{"compound": "MeOH adsorbed on bare tetragonal W2N(001), of the β-Mo2N type", "system": "0.68 intact molecules per nm²", "method": "rev-vdW-DF2", "remark": "the surface is metastable, as it has a lower form", "shortest bond length between an O atom of the adsorbate and an W atom of the surface [Å]": 2.22}
{"compound": "Si(CH₃)₃(OH)/W(110) adsorption system", "method": "rev-vdW-DF2", "closest O(ads)–W(surf) contact [Å]": 2.21, "r_max(C–Si), adsorbate-internal bonds [Å]": 1.87, "internal Si-O bond length of the adsorbate [Å]": 1.73}